{"compound": "Sn3Sb2Se6", "space_group": "P-31m", "method": "OFR2", "density of states N(E) averaged over approximately EF ± 0.4 eV [states/eV per atom]": 0.176}